First-principles data

substitutional B on the S site in freestanding 2H-MoS2 monolayer was studied in rev-vdW-DF2 (remark: not checked against measurements), where its formation energy when neutral (from α-B and α-S) equals 4.01 eV.

Within DFT-HSE06, substitutional P on the Se site in freestanding 2H-WSe2 monolayer (remark: not checked against measurements) is found to have a formation energy when neutral (from black P and solid Se) of 1.58 eV.

Ge on S's site in free-standing monolayer 2H-WS2 was studied in DFT-HSE06 (remark: not checked against measurements), where its formation energy when neutral (from diamond-structure Ge and α-S) equals 3.78 eV.